Calculated properties

r2SCAN predicts that CeZnSn [P63/mmc] has an average volume of cerium atoms by Bader partitioning of 23.4 Å3, an average volume of zinc atoms by Bader partitioning of 19.5 Å3 and an average volume of tin atoms by Bader partitioning of 33.6 Å3.

r2SCAN gives BaAuInSn₂ [Imm2] an average volume of barium atoms by Bader partitioning of 28.6 Å3, an average volume of gold atoms by Bader partitioning of 29.3 Å3, an average volume of indium atoms by Bader partitioning of 25.4 Å3 and an average volume of tin atoms by Bader partitioning of 29.3 Å3.